Simulation summary

Formula & Symmetry & Method & Electron-phonon resistivity at 300 K [μΩ cm] \\
\hline
Lu3 Se2 Sn1 & Immm & r²SCAN & 24 \\
Ca2 Ga8 Ni9 & R-3m & r²SCAN & 17 \\